Computed values

Cu6Sn5 (100) (C2/c)/TiO2 (101) (I41/amd) by r2SCAN+rVV10 => shortest distance across 1.94 Å, interface dipole -0.603 eV
Pb (111) (Fm-3m)/BAs (111)B (F-43m), fit 2 by r2SCAN+rVV10 => shortest distance across 2.83 Å
P213 CoSi(100) on I-42d AgGaSe2(101) by r2SCAN+rVV10 => shortest distance across 2.38 Å, interface dipole -0.188 eV
CaPtO3 (001) (Cmcm)/ScN (100) (Fm-3m), fit 2 by r2SCAN+rVV10 => shortest distance across 2.05 Å
C2/c Cu6Sn5(100) on Pm-3m SrZrO3(110) by r2SCAN+rVV10 => shortest distance across 1.88 Å, interface dipole 1.06 eV
YbHg (100) (Pm-3m)/Cu2ZnGeS4 (001) (I-42m) by r2SCAN+rVV10 => shortest distance across 2.80 Å, interface dipole -0.726 eV
Fm-3m TiN(100) on I-42d CuInTe2(001) by r2SCAN+rVV10 => shortest distance across 2.74 Å, interface dipole -2.71 eV
Co2MnGa (100) (Fm-3m)/CaSe (100) (Fm-3m) by r2SCAN+rVV10 => shortest distance across 2.53 Å, interface dipole 1.33 eV